Simulation summary

| formula | symmetry | case | method | remark | result |
|---|---|---|---|---|---|
| Mo4SSe7 | P3m1 | neutral H interstitial, 36-atom cell | DFT-LDA | - | calculated max. energy gap near EF 0.249 eV; calculated ε(lowest unoccupied) − ε(highest occupied) 0.000 eV |
| ordered Ge₀.₁Si₀.₉ | R3m | Ga substitutional on Ge (Ga_Ge), 1 in 4 | HSE06 hybrid DFT | doubtful | calculated max. energy gap near EF 0.744 eV; net spin magnetisation per cell 0.000 Bohr magnetons; maximum site-projected spin moment 0.000 Bohr magnetons |